Crystal, Symmetry, Theory, Formation energy from the elements [eV per atom]
GeSi3O8, "P3m1, No. 156", PBE, -2.5
CdZn5P4, P-42m, PET-OMat-S (machine-learned potential), 0.0
rock-salt technetium mononitride, -, vdW-DF2, 0.3
Ge9Si, "R3m, No. 160", MACE-MPA-0 (machine-learned potential), 0.0
Sc2AlInN4, Cm, PBEsol, -1.2
Sn3SiO8, "P2/m, No. 10", PBEsol, -1.9
Tb4NiGa6Ge6, Im-3m, PBE, -0.5
Tl2PbSnI6, P4/mmm, PET-MAD-S 1.6 (machine-learned potential), -0.7